Simulation summary

1. bilayer of α-In2Se3-type Ga2Se3 (fourfold side down) in AbBcA CaAbC stacking, stacking written from the bottom layer up, anion sites capitalized: rev-vdW-DF2 (remark: not checked against measurements; rough, as the gap is nearly or fully closed) out-of-plane potential difference (top minus bottom, in vacuum) -1969.5 mV, interlayer shear mode frequency in the rigid-layer approximation 11.4 1/cm, layer-breathing mode (LBM) frequency for rigid layers 22.9 1/cm
2. R-stacked bilayer of trigonal prismatic WS2 with the top-layer anions directly above the bottom-layer metal atoms, 8 GPa out-of-plane compression, bottom-to-top site notation, anions capitalized: optB86b-vdW (remark: not checked against measurements) out-of-plane potential difference (top minus bottom, in vacuum) -146.2 mV, interlayer shear mode frequency in the rigid-layer approximation 33.6 1/cm, layer-breathing mode (LBM) frequency for rigid layers 58.3 1/cm, valence-band splitting Δ_v(K) between the two highest bands 177 meV, ΔV (electrostatic potential averaged over atomic sites, top layer − bottom layer) -144.5 mV
3. stack of MoSe2, WSe2 and WSe2 (bottom to top) in AbA BaB CbC stacking, stacking listed bottom to top, anions in uppercase, layers strained to a common in-plane lattice constant: HSE06-D3(BJ) on r2SCAN+rVV10 geometries (remark: not checked against measurements) out-of-plane potential difference (top minus bottom, in vacuum) 72.6 mV, 2D polarization P_z (+z upward, normal to the layers) 0.643 pC/m
4. parallel bilayer of GaS on H-MoTe2 midway between AbA BccB and AbA CaaC stacking, stacking listed bottom to top, anions in uppercase, layers strained to a common in-plane lattice constant: HSE06-D3(BJ) on r2SCAN+rVV10 geometries (remark: not checked against measurements) out-of-plane potential difference (top minus bottom, in vacuum) 35.1 mV
5. 4-layer stack of InSe in AbbA CaaC AccA CbbC stacking, stacking written from the bottom layer up, anion sites capitalized: HSE06-D3(BJ) on r2SCAN+rVV10 geometries (remark: not checked against measurements) out-of-plane potential difference (top minus bottom, in vacuum) 0.0 mV, 2D polarization P_z (+z upward, normal to the layers) 0.000 pC/m
6. Bernal-stacked bilayer BN in the parallel Ab Bc configuration, 0.5 GPa out-of-plane compression, bottom-to-top site notation, anions capitalized: rev-vdW-DF2 (remark: not checked against measurements) out-of-plane potential difference (top minus bottom, in vacuum) 149.7 mV, interlayer shear mode frequency in the rigid-layer approximation 37.4 1/cm, layer-breathing mode (LBM) frequency for rigid layers 93.5 1/cm, ΔV (electrostatic potential averaged over atomic sites, top layer − bottom layer) 145.3 mV
7. bilayer of WSSe (Se-W-S from the bottom) on MoSSe (S-Mo-Se from the bottom) in AbA AbA stacking, stacking listed bottom to top, anions in uppercase, layers strained to a common in-plane lattice constant: HSE06-D3(BJ) on r2SCAN+rVV10 geometries (remark: not checked against measurements) out-of-plane potential difference (top minus bottom, in vacuum) 46.5 mV
8. parallel bilayer of ZrS2 on GaSe in AbbA AbC stacking, stacking listed bottom to top, anions in uppercase, layers strained to a common in-plane lattice constant: optB86b-vdW (remark: not checked against measurements) out-of-plane potential difference (top minus bottom, in vacuum) -188.4 mV
9. bilayer of WSSe (Se-W-S from the bottom) on MoSe2 in AbA AcA stacking, stacking listed bottom to top, anions in uppercase, layers strained to a common in-plane lattice constant: HSE06-D3(BJ) on r2SCAN+rVV10 geometries (remark: not checked against measurements) out-of-plane potential difference (top minus bottom, in vacuum) -720.6 mV
10. a 5-layer stack of H-MoTe2 in AbA BcB AbA BcB AbA stacking, sites lettered from the bottom, anions in capitals: HSE06-D3(BJ) on r2SCAN+rVV10 geometries (remark: not checked against measurements) out-of-plane potential difference (top minus bottom, in vacuum) 0.0 mV, 2D polarization P_z (+z upward, normal to the layers) 0.000 pC/m
11. bilayer of H-WSTe (Te-W-S from the bottom) on WSe2 midway between AbA BcB and AbA CaC stacking, stacking listed bottom to top, anions in uppercase, layers strained to a common in-plane lattice constant: rev-vdW-DF2 (remark: not checked against measurements) out-of-plane potential difference (top minus bottom, in vacuum) -1305.0 mV
12. MoS2/WS2/MoS2 trilayer with AbA BcB CaC stacking (bottom to top), stacking listed bottom to top, anions in uppercase, layers strained to a common in-plane lattice constant: HSE06-D3(BJ) on r2SCAN+rVV10 geometries (remark: not checked against measurements) out-of-plane potential difference (top minus bottom, in vacuum) -99.0 mV, 2D polarization P_z (+z upward, normal to the layers) -0.877 pC/m